Calculated properties

Compound  Space group  Case  Functional  Result
HfPtSi  Pnma, No. 62  (010) surface plane, 7.7 Å slab  DFT-PBEsol  surface energy σ 2.57 J m-2
strontium difluoride  -  slab cut parallel to the (110) plane, ca. 8 Å thick, outermost strontium exchanged for calcium  HSE06@PBE  calculated energy gap 7.65 eV
Ag3AuS2  R32, No. 155  (0001) surface plane, 8.2 Å slab  HSE06@PBE  conduction band minimum below the vacuum level 4.67 eV
Ta3NbN4O4  Cm, No. 8  C_N (next to 1 Nb and 1 Ta), 12.5% C-doped  DFT-PBE  net spin magnetization integrated over the cell 0.999 μ_B; maximum local spin moment 0.252 μ_B